Calculated properties

Si5C (P3m1)
functional: HSE06
volume: 16.7 Å³ per atom

Mn<sub>2</sub>CoSn (#216), (111)-plane biaxial strain: -1%
functional: WC
remark: doubtful: the run may have ended in a false, metastable or unconverged electronic or spin state
spin polarisation near the Fermi level: -57.73 %
largest spin moment on one atom: 3.148 μB

MoSi2-type Zr<sub>2</sub>Pd (#139), +4.5% shear deformation between [110] and [001]
functional: r²SCAN
remark: without LO-TO splitting
highest zone-center phonon: 231 cm⁻¹

NbWSe4 (P2/m)
functional: rVV10
density: 7.399 g/cm³
mean distance to the nearest neighbour: 2.603 Å
lattice constant a: 5.936 Å
lattice constant b: 3.428 Å
lattice constant c: 6.835 Å
β of the conventional cell: 107.0 °

Co3In2Ge (Cmmm)
functional: GGA-PBEsol
lowest optical phonon at the zone centre (negative if imaginary): 77.58 cm⁻¹

V2MoN3 (R32), on the lattice of Ta2MoN3
functional: r²SCAN
density of states within about 0.2 eV of the Fermi level: 0.513 states/eV per atom

Y<sub>2</sub>Ge (#166)
functional: rev-vdW-DF2
density of states within about 0.2 eV of the Fermi level: 1.072 states/eV per atom
mean Fermi velocity: 2.398 10⁵ m/s

BaSrMgP<sub>2</sub> (#36)
functional: HSE06
remark: without LO-TO splitting
highest zone-center phonon: 309 cm⁻¹